Calculations on the protonolysis reaction TaH(CH3O)4(g) + H2(g) → TaH2(CH3O)3(g) + CH3OH(g) with PW6B95-D3(BJ)//ωB97X-D3(BJ) (remark: the same calculation in ωB97M-V missed its lab check on activation energies; the saddle lies below the separated products) yield an activation enthalpy at 298 K relative to the separated reactants on the singlet surface of 122.3 kJ/mol.
Calculations on an O atom (bonded to 1 In and 3 Ga at 1.88 to 2.21 Å) in a-In-Ga-O (cation ratio In:Ga = 1:5) (non-defective cell, melt-quench realization 6) with LAK on r²SCAN geometries (remark: such values missed their lab check; a learned potential made the glass) yield a NQCC C_Q for ¹⁷O of -2.28 MHz.
With LC-ωPBE-D3(BJ)/SMD//B3LYP-D4, we obtain for the cleavage of the Si–Ge bond by HF in water for the SiH2(GeH3)-GeH3 cluster model of SiGe (cluster-continuum, 1 added explicit waters, etchant at 1 M, addition–elimination via an adduct) (remark: this method missed its lab check; a structure keeps a stray imaginary mode) a ΔG of the product complex vs. separated reactants (25 °C) of -37.8 kJ/mol.
With TASK on r²SCAN geometries, we obtain for InSb (F-43m) with Ge on 3.12% of the Sb sites (4.5×10²⁰ cm⁻³) (periodic array of neutral dopants, at the undoped r2SCAN+rVV10 lattice, no spin-orbit coupling) (remark: the same calculation in HSE06 missed its lab check) a doping-induced increase in optical bandgap of 0.371 eV, a hole optical mass of 0.363 m₀ and an unscreened free-carrier plasma energy of 1.31 eV.
Calculations on the Al knock-on in AlF3 (α-AlF3 structure, bonded to 6 F, 176-atom supercell at 0 K, recoil about 3° from [0001] and 52° from the nearest bond direction, passing 1.4 Å from the F atom 1.1 Å ahead, single trajectory at a 9.09 eV recoil) with RPBE on r²SCAN geometries (remark: not checked against measurements) yield a total formation energy of the relaxed residual defects of 4.81 eV.
With hybrid DFT (HSE06), we obtain for Ga on As's site next to N on As's site in zinc-blende GaAs [F-43m] (charge +1, spin 1/2, about C1 symmetry, nucleus: As with 4 Ga at 2.44 to 2.47 Å, 4.16 Å from the atom with the most spin) (remark: the isotropic part lacks core polarization; in a test radical the isotropic part was over 25% off the all-electron value) a ⁷⁵As isotropic hfcc of 15.5 MHz and an axial hyperfine interaction parameter b for ⁷⁵As (where A∥ = a + 2b) of 17.6 MHz.
Calculations on the band of the bend of CH bonded to two C (mixed with the C-C stretch of CH bonded to two C; the 2nd highest in wavenumber of 9 such; one mode per cell) at the reacting site after the step OH* + aniline → NHPh* + H2O on hydroxylated m-HfO2(-111) with 2.3 terminal and 2.3 bridging OH groups per nm² (supercell cross-section 1.3 nm²) with r²SCAN+rVV10 (remark: not checked against measurements; the product may have lower forms) yield an I_IR per cell (E ⊥ surface) of 1.2 km/mol.
Calculations on scission of the hafnium–oxygen bond of Hf(OH)3-OZr(OH)3, a cluster model of doped or mixed HfO2, by HF in water (microsolvated by 3 extra waters, 1 mol/L etchant, metal binds the entering ligand first) with r²SCAN-D4/SMD//B3LYP-D4 (remark: this method missed its lab check; the metal has fewer neighbors than in many solids, so may react far more easily than its film; the metal may hold too few waters; ωB97M-V's barriers on metals are below measured ones; forms with a further bridge, which can be much lower, were left out) yield a maximum Gibbs energy rise from the reactants or any minimum to a later transition state at 25 °C of 45.5 kJ/mol and a log10 of the Eyring rate constant per bond (s⁻¹) at 25 °C and 1 M etchant of 4.8.
With ωB97M-V/SMD//B3LYP-D4, we obtain for neutral Ge–S bond hydrolysis in GeH2(OH)–SGeH3 (GeS2 cluster model) in water (associative pathway in pure water, 3 extra explicit H2O) (remark: this method missed its lab check) an electronic energy ΔE of transition state 1 (2 hydrogen transfers and Ge–O bond formation) referenced to the free reactants of 45.8 kJ/mol.
With r²SCAN+rVV10, we obtain for the band of the Si-O stretch of OH bonded to Si (mixed with the bend of OH bonded to Si; motion of the slab's own bonds; the 2nd highest in wavenumber of 3 such; 3 modes per cell) at the reacting site after the step O-H* + SiPh(OMe)3 → O-SiPh(OMe)2* + MeOH on (101) surface of α-cristobalite SiO2 with 4.9 Q³ silanols/nm² (supercell cross-section 1.6 nm²) (remark: such values missed their lab check in r2SCAN+rVV10; the product may have lower forms) a harmonic frequency ω of the band's lowest-frequency mode of 955 1/cm, a harmonic wave number of the uppermost mode in the band of 971 1/cm, a harmonic vibrational frequency for an electric field normal to the surface of 956 1/cm and a harmonic vibrational frequency (E ∥ surface) of 961 1/cm.
Calculations on interstitial oxygen (O_{i}) in A-La2O3 (total magnetization (μB): 0 for q = 0, 1 for q = -1, metastable minimum for q = -1) with DD-r²SCAN (remark: one charge is never the lowest (negative U); from an extrapolated curve; such barriers missed their lab check, and real ones can be far lower) yield a classical electron capture barrier at charge 0 from the configuration coordinate diagram of 0.05 eV and a Marcus barrier for conduction-band electron capture by the 0 charge state of 0.06 eV.
With rev-vdW-DF2, we obtain for a stack of MoSe2, WSe2 and WSe2 (bottom to top) in AbA BcB AbA stacking (sites lettered from the bottom, anions in capitals, strained to a common lattice) (remark: not checked against measurements; sensitive to the choice of valence shells) an E_b per interface of 22.39 meV/Å^2.